- TlIO3 (R3m): DFT (PBEsol) average volume per atom 17.7 Å³/atom
- NbTa3 (Immm), at 8 GPa: DFT (r2SCAN) average volume per atom 17.4 Å³/atom
- tetragonal LaAgAu₂ (I4/mmm, #139): mBEEF average volume per atom 22.4 Å³/atom
- orthorhombic Co₂RhNi₃Mg₆ (Immm, #71): PET-MAD-S 1.6 (machine-learned potential) average volume per atom 13.6 Å³/atom
- tetragonal TaVWRu (P4mm, #99): rev-vdW-DF2 average volume per atom 15.1 Å³/atom
- tetragonal CuPS₃ (P4₂/mnm, #136), +2.4% [001] uniaxial strain: DFT (r2SCAN) average volume per atom 21.0 Å³/atom
- rhombohedral MgCdO₂ (R3̄m, #166), (0001) in-plane biaxial strain of -1%: DFT (r2SCAN) average volume per atom 11.1 Å³/atom
- cubic ScHfRuPt (F4̄3m, #216): DFT (PBEsol) average volume per atom 16.9 Å³/atom
- NiInBi (P63mc): hybrid DFT (HSE06) average volume per atom 22.0 Å³/atom
- Cu3Al3SeS5 (P31m): DFT (r2SCAN) average volume per atom 19.0 Å³/atom
- tetragonal CaSc₂Pd₃ (P4/mmm, #123): DFT (r2SCAN) average volume per atom 19.2 Å³/atom
- triclinic Fe₄As₃PTe₄ (P1, #1): hybrid DFT (HSE06) average volume per atom 17.3 Å³/atom